First-principles data

orthorhombic Mg₂CdSeS₂ [Cmc2₁, no. 36] / an optimally tuned hybrid (PBE-based) / tuned fraction of short-range exact exchange: 37.3 % / spread Ω of the Wannier function used in the optimal tuning: 2.62 Å²
monoclinic Cd₂ZnTe₃ [Cc, no. 9] / an optimally tuned hybrid (PBE-based) / tuned fraction of short-range exact exchange: 34.2 % / spread Ω of the Wannier function used in the optimal tuning: 3.46 Å²
orthorhombic AlAsSe₃ [Cmc2₁, no. 36] / an optimally tuned hybrid (PBE-based) / tuned fraction of short-range exact exchange: 21.7 % / spread Ω of the Wannier function used in the optimal tuning: 3.60 Å²
stannite Cu2CdSnS4 [I-42m] / an optimally tuned hybrid (PBE-based) / tuned fraction of short-range exact exchange: 26.1 % / spread Ω of the Wannier function used in the optimal tuning: 0.79 Å²